Compound  Space group  System  Method  Energy of formation [eV]
Hf3GeNbO6(AsO4)3  Cm  neutral O vacancy, O-rich  DFT (r2SCAN)  2.18